{"formula": "ordered Ga0.25Al0.625In0.125N", "sg": "Pm", "xc": "PBEsol", "mean atomic volume [Å3/atom]": 11}
{"formula": "PbSn5As6", "sg": "Cm", "xc": "rVV10", "formation energy from the elements [eV per atom]": 0.0}
{"formula": "GaZnCo6Si4", "sg": "P6/mmm", "xc": "PBEsol", "density of states N(E) averaged over approximately EF ± 0.4 eV [states/eV per atom]": 0.801, "spin polarization near the Fermi level [%]": -10.22, "GH [GPa]": 105.8, "Hill Young's modulus EH [GPa]": 267.2, "second-order elastic constant C11 [GPa]": 325.7, "second-order elastic constant C12 [GPa]": 121.6}
{"formula": "Ca2FeO3", "sg": "P-3m1", "xc": "N12", "net magnetic moment μ [Bohr magnetons per atom]": 0.7}